Simulation summary

| compound | space group | system | method | remark | result |
|---|---|---|---|---|---|
| monoclinic Nb3ZrCN3 | #6 | +2.4% biaxial strain in (001), no Poisson relaxation | r²SCAN | - | DOS within ~0.2 eV of E_F 0.410 states/eV per atom |
| tetragonal NbGeSb | #129 | uniaxially strained by +3% along [110] | AM05 | - | DOS within ~0.2 eV of E_F 0.292 states/eV per atom |
| YIn4N5 | I4/mmm | - | AM05 | - | DOS within ~0.2 eV of E_F 0.132 states/eV per atom |
| hexagonal TaSnS4 | #187 | - | rVV10 | - | DOS within ~0.2 eV of E_F 0.566 states/eV per atom |
| cubic Cu2AgAl | #225 | using the Cu2NiAl cell parameters | r²SCAN | - | DOS within ~0.2 eV of E_F 0.227 states/eV per atom; ⟨v_F⟩ 13.61 10⁵ m/s |
| orthorhombic ZrTaTi2Si4 | #25 | - | LDA | - | DOS within ~0.2 eV of E_F 0.537 states/eV per atom |
| CoGeH3 | Cmcm | at 4 GPa | r2SCAN+rVV10 | - | DOS within ~0.2 eV of E_F 0.309 states/eV per atom |
| ε-Ti2N | P42/mnm | -3% uniaxial strain along [100] | GGA-PBEsol | - | DOS within ~0.2 eV of E_F 0.492 states/eV per atom |
| orthorhombic ScNbSn4 | #22 | (010) in-plane biaxial strain of +3% | revPBE | - | DOS within ~0.2 eV of E_F 0.558 states/eV per atom; strain energy per atom 25.94 meV per atom; average of the two in-plane principal stresses (tension taken as positive) 5.423 GPa |
| IrCo2Ni | R-3m | - | GGA-PBE | not the ground state; doubtful | DOS within ~0.2 eV of E_F 1.433 states/eV per atom |
| orthorhombic Pt4Co2Ge3 | #38 | - | LAK | - | DOS within ~0.2 eV of E_F 0.330 states/eV per atom; spin polarization P close to the Fermi level -36.30 %; max. atomic spin moment m_s 1.590 μ_B |
| trigonal ordered In0.5Ga0.5P0.5Sb0.5 | #156 | - | GGA-PBEsol | - | DOS within ~0.2 eV of E_F 0.175 states/eV per atom |
| orthorhombic HfNiGeSi | #31 | (010) in-plane biaxial strain of +1.2% | GGA-PBEsol | - | DOS within ~0.2 eV of E_F 0.345 states/eV per atom; strain energy per atom 2.991 meV per atom; average of the two in-plane principal stresses (tension taken as positive) 2.626 GPa |
| α-zirconium monosilicide | #62 | (001) in-plane biaxial strain of -1.6% | GGA-PBEsol | - | DOS within ~0.2 eV of E_F 0.267 states/eV per atom; strain energy per atom 9.493 meV per atom; average of the two in-plane principal stresses (tension taken as positive) -5.603 GPa |
| hexagonal WPI | #187 | - | r2SCAN+rVV10 | - | DOS within ~0.2 eV of E_F 0.653 states/eV per atom |
| rhombohedral ordered NiS0.5Te0.5 | #160 | - | GGA-PBEsol | - | DOS within ~0.2 eV of E_F 0.586 states/eV per atom; ⟨v_F⟩ 5.103 10⁵ m/s |
| In3Te2S | I4/mmm | at 6 GPa | LDA | - | DOS within ~0.2 eV of E_F 0.398 states/eV per atom |
| Ca2TiTaO6 | I4/m | - | r²SCAN | - | DOS within ~0.2 eV of E_F 0.247 states/eV per atom |
| monoclinic HfPtTe4 | #10 | - | r2SCAN+rVV10 | - | DOS within ~0.2 eV of E_F 0.289 states/eV per atom |
| layered perovskite Sr2MoO4 | - | (001) in-plane biaxial strain of +3% | vdW-DF | - | DOS within ~0.2 eV of E_F 0.532 states/eV per atom |
| orthorhombic NbWO4 | #65 | uniaxially strained by +1.6% along [010] | GGA-PBE | - | DOS within ~0.2 eV of E_F 0.475 states/eV per atom |
| rhombohedral TiNbNi3Al3 | #160 | - | PW91 | - | DOS within ~0.2 eV of E_F 0.346 states/eV per atom |
| rhombohedral ordered Hf0.6Ti0.4N | #166 | uniaxially strained by +1% along [0001] | GGA-PBE | - | DOS within ~0.2 eV of E_F 0.363 states/eV per atom; strain energy per atom 1.101 meV per atom; uniaxial stress σ (positive in tension) 3.400 GPa |
| SnMoS4 | - | freestanding sheet | r²SCAN | - | DOS within ~0.2 eV of E_F 0.342 states/eV per atom |